Computed values

ZnBeGe2N4 (I-4) by r2SCAN → lattice thermal conductivity along a at 300 K by the Boltzmann equation in r2SCAN 47.35 W/(m K), lattice thermal conductivity along b at 300 K by the Boltzmann equation in r2SCAN 47.35 W/(m K), lattice thermal conductivity along c at 300 K by the Boltzmann equation in r2SCAN 57.70 W/(m K), free path beyond which half of the heat is carried at 300 K by the Boltzmann equation in r2SCAN 203.4 nm, mean lattice thermal conductivity with one isotope of each element at 300 K by the Boltzmann equation in r2SCAN 59.97 W/(m K), share of the heat-carrying phonons' scattering that is by four-phonon collisions at 300 K by the Boltzmann equation in r2SCAN 2.3 %
Hf9W4Se (hafnium tungsten selenide) (P6_3/mmc), (21-30) face by r2SCAN → surface energy 1.92 J/m2
TaCoB2 (tantalum cobalt boride) (Pnma) by r2SCAN, from the optical spectrum → plasma energy of the free electrons 2.07 eV
HgIn4P4S (R3m) by r2SCAN → free path beyond which half of the heat is carried at 300 K by the Boltzmann equation in r2SCAN 26.7 nm, share of the heat-carrying phonons' scattering that is by four-phonon collisions at 300 K by the Boltzmann equation in r2SCAN 25.1 %
Zn5Se4S (R3m) by strained cells' levels (r2SCAN, without spin-orbit coupling) → holes' deformation potential 2.4 eV
V5Ge3 (vanadium germanide) (P6_3/mcm), (10-10) face by r2SCAN → surface energy 2.00 J/m2
Cu2HgSiTe2Se2 (Fmm2), temperature: 300 by Boltzmann equation in r2SCAN+rVV10 → mean lattice thermal conductivity in r2SCAN with dispersion forces at 300 K 0.889 W/(m K), lattice thermal conductivity in its worst direction at 300 K by the Boltzmann equation in r2SCAN 0.67 W/(m K), ratio of the best direction's lattice thermal conductivity to the worst's at 300 K by the Boltzmann equation in r2SCAN 1.50, mean width of the phonons, as a share of their frequency, at 300 K by the Boltzmann equation in r2SCAN 4.41 %, share of the lattice thermal conductivity that is tunnelling between modes at 300 K by the Boltzmann equation in r2SCAN 11.36 %
ScSbTe3 (Pnma), (103) face by r2SCAN+rVV10 → surface energy 0.29 J/m2
Mg3HgS4 (magnesium mercury sulfide) (Pmn2_1), temperature: 300, mass of: Hg, mass: 112.4 by Boltzmann equation in r2SCAN, with Hg's mass set to 112.4 → share of the lattice thermal conductivity that is tunnelling between modes at 300 K by the Boltzmann equation in r2SCAN, with one element's mass changed 4.78 %, share of the heat-carrying phonons' scattering that is by four-phonon collisions at 300 K by the Boltzmann equation in r2SCAN, with one element's mass changed 18.4 %, free path beyond which half of the heat is carried at 300 K by the Boltzmann equation in r2SCAN, with one element's mass changed 64.8 nm, lattice thermal conductivity along a at 300 K by the Boltzmann equation in r2SCAN, with one element's mass changed 4.77 W/(m K), lattice thermal conductivity along b at 300 K by the Boltzmann equation in r2SCAN, with one element's mass changed 3.79 W/(m K), lattice thermal conductivity along c at 300 K by the Boltzmann equation in r2SCAN, with one element's mass changed 4.71 W/(m K)
Ag2MgGeTe4 (I-4), temperature: 600, bands: hse06, carriers: electrons, doping: 19 by perturbation theory (r2SCAN) → electronic permittivity, as AMSET was given it 9.9
Ti3AlC2 (P63/mmc) by r2SCAN → volume 12.7 Å³/atom
Ruddlesden-Popper Sr3Fe2O6 by r2SCAN+U → shear modulus 60.2 GPa, Young's modulus 155 GPa
C4N6 (Cmce) by HSE06 → complexity factor of the holes in HSE06 1.0, hole mass in HSE06, in the lightest direction 2.22 mₑ, hole mass in HSE06, in the heaviest direction 10.58 mₑ, least vertical distance from the holes' band to the next, near its edge, in HSE06 0.00 eV, assured complexity factor of the holes in HSE06 1.0, assured density-of-states mass of the holes in HSE06 3.68 mₑ
Mg2InN (P63/mmc), (0001) surface by r2SCAN → surface energy 0.70 J/m2
A15 Ti3Sb by PBEsol → net magnetic moment 0.00 μB/atom
Ga5P3Se3 (Pmm2) by a fit to the RPA's screening (on r2SCAN's bands) → inverse range of the screening 1.22 Å⁻¹